Randomly placed Al atoms on Si sites in TiSi2 (Fddd) (2.9 per 100 lattice sites, or 4% of the Si sites) was studied in DFT (PBEsol), where its shortest Al–Al distance equals 2.61 Å, its minimum Al–Ti nearest-neighbor distance equals 2.59 Å, its minimum Al–Si nearest-neighbor distance equals 2.52 Å, its shortest Ti–Ti distance equals 3.07 Å, its minimum Ti–Si nearest-neighbor distance equals 2.49 Å and its shortest Si–Si distance equals 2.49 Å.
amorphous Ti60Al15N25 (melt-quenched) was studied in DFT (PBEsol) (remark: a learned potential made the glass), where its shortest Al–Al distance equals 2.51 Å, its d$_{min}$(Al–N) equals 1.90 Å, its d$_{min}$(Al–Ti) equals 2.50 Å, its shortest N–N distance equals 2.45 Å, its d$_{min}$(N–Ti) equals 1.90 Å and its shortest Ti–Ti distance equals 2.24 Å.